| crystal | symmetry | system | theory | E_form [eV] |
|---|---|---|---|---|
| HfMn3Pt12 | #123 | neutral platinum vacancy defect (site 2 of 5), 32 atoms per supercell, pure elements as reference | PBEsol | 2.0 |